Calculated properties

Task: estimate the GGA-PBEsol result for Sc3CoIn2 [P4/mmm] (+2.4% biaxial strain in the (110) plane) (remark: doubtful).
Answer: DOS spin polarization near EF -5.42 % and strain energy Es 10.54 meV/atom

Task: estimate the SOGGA11 result for IrPdCuAl [F-43m].
Answer: min. optical phonon freq. at Γ (imag. as negative) 140.5 1/cm

Q: What does PBE0 give for rhombohedral BaCa₂O₆Se [R3̄] (-2% biaxial strain in the (0001) plane)?
A: The min. optical phonon freq. at Γ (imag. as negative) is 95.79 1/cm.

Task: estimate the r²SCAN+D3(BJ) result for SnTe2 [R-3m].
Answer: average volume per atom 31.5 Å^3/atom